Simulation summary

We ran ωB97X-D3(BJ) on gaseous CHF2I⁻ (doublet, in loosely held pieces, anion of: difluoroiodomethane) and found that its spin population (Hirshfeld) of each fluorine atom is 0.11 and its integrated spin density on the I atom (Hirshfeld partitioning) is 0.01.
We ran ωB97X-D3(BJ) on gaseous BH3(thf) (name: trihydrido(tetrahydrofuran)boron) and found that its B–H distance (center to ligand) is 1.212 Å, its internuclear separation R(B–O) is 1.631 Å, its smallest angle between two B–H bonds at the same B atom is 114 deg, its largest ∠H–B–H is 115 deg and its angle subtended at B by H and O is 104 deg.
We ran a mean-field microkinetic model on rev-vdW-DF2 (worse than guessing on published processes) on thermal ALD of Rh on Rh(111) from Rh(C2H4)2(acac), then Si2H6 (doses: 10 Pa for 2 s then 100 Pa for 10 s, with 5 s purges, acac: acetylacetonate) (remark: this model missed its lab check; the model has no sink for the precursor's carbon, so any that stays limits growth; saturation is unsure, as dense layers rebuild the surface; no growth of Rh, with solid SiC favoured; that may be false, as this functional puts deposition too far uphill) and found that its net Rh growth per cycle at 200 °C is 0.00 atoms/nm².
When the As-O pair (As_Si–O_i) in low quartz (O2Si) (in its lowest form at each charge) is calculated with HSE06 (remark: the supercell may bias an open shell's anisotropy; not checked against measurements), the (0/-1) charge transition level above the VBM at -1.5% hydrostatic volume change is 2.808 eV, the (0/-1) charge transition level above the VBM at +1.5% hydrostatic volume change is 2.702 eV, the Fermi level above EV at which the stable charge state changes between 0 and -1, with -2% biaxial strain in the (001) plane is 3.019 eV, the Fermi level above EV at which the stable charge state changes between 0 and -1, with +2% biaxial strain in the (001) plane is 2.481 eV, the defect level E(0/-1) − Ev in the most stable orientation, uniaxially stressed along [100] to -1% strain is 2.814 eV and the defect level E(0/-1) − Ev in the most stable orientation, uniaxially stressed along [100] to +1% strain is 2.670 eV.
We ran ωB97M-V//ωB97X-D3(BJ) on the gas-phase dissociative ionization e⁻ + PH2(iPr) → PH2 + iPr⁺ + 2 e⁻ (remark: not checked against measurements) and found that its thermodynamic threshold (T = 0 K) is 10.08 eV.
We ran transition-state theory on ωB97M-V with Lindemann falloff on the gas-phase reaction SiCl3OH → SiCl2O + HCl (remark: this method missed its lab check on main-group rates; the saddle lies below the separated products) and found that its common logarithm of the gas-phase rate coefficient in s⁻¹ at 300 °C, N2 pressure 100 Pa is -10.1.
When an M-phase (P21/c) HfO2 (100) film with 6 layers of metal ions and vacuum on both sides (with 2 H2O taken up on each face per 27 Å² cell) is calculated with one-shot HSE06 on r2SCAN+rVV10 orbitals and geometries (remark: not checked against measurements; sensitive to the arrangement of H), the IP − IP_bare (each from the bulk valence band edge and averaged over both faces) is -0.77 eV.
We ran LDA on yttrium-doped wurtzite Al0.67Sc0.33N (8.33% of cation sites) ((0001) film at -1% biaxial strain, one quasi-random Al28Sc16Y4N48 cell) (remark: the same calculation in r2SCAN+rVV10 missed its lab check) and found that its basal-plane high-frequency permittivity ε∞,11, 3 ∥ c is 5.65 and its electronic dielectric constant along [0001] is 5.86.
We ran harmonic transition-state theory on optB88-vdW//rev-vdW-DF2 on the reaction Ru(acac)2(CO)* → Ru(acac)(CO)* + acac* on Ru/Si-terminated CsCl-type RuSi(110) (acac: acetylacetonate) (remark: the same calculation in rev-vdW-DF2 missed its lab check on barriers) and found that its log10 of the forward rate coefficient in s⁻¹ at 200 °C is 9.6, its log10 of the forward rate coefficient in s⁻¹ at 300 °C is 10.1, its log10 of the forward rate coefficient in s⁻¹ at 400 °C is 10.5 and its log₁₀(k_−1/s⁻¹), reverse step, per site with θ = 1 for each reacting adsorbate, T = 300 °C is 7.5.
When InGaZnO4 (R3m) containing 3.1×10²¹ cm⁻³ of Hf_Zn defects (25% of Zn sites) (crystal with Ga and Zn in separate layers, periodic array of neutral dopants, at the undoped r2SCAN lattice, no spin-orbit coupling) is calculated with TASK on r2SCAN geometries (remark: not checked against measurements), the calculated band gap Eg of the undoped host is 2.669 eV.
When the gas-phase dissociative electron attachment e⁻ + C(OH)2 → C(OH) + OH⁻ is calculated with ωB97M-V//ωB97X-D3(BJ) (remark: not checked against measurements), the thermodynamic threshold (T = 0 K) is 3.00 eV.
We ran a collision-limit estimate on ωB97M-V//PBE0-D3(BJ) on the gas-phase reaction AlBr2 → AlBr + Br (remark: not checked against measurements) and found that its log₁₀ of the upper-bound high-pressure-limit rate coefficient in s⁻¹ at 200 °C is -7.7, its log₁₀ of the upper-bound high-pressure-limit rate coefficient in s⁻¹ at 300 °C is -3.7 and its log₁₀ of the upper-bound high-pressure-limit rate coefficient in s⁻¹ at 400 °C is -0.9.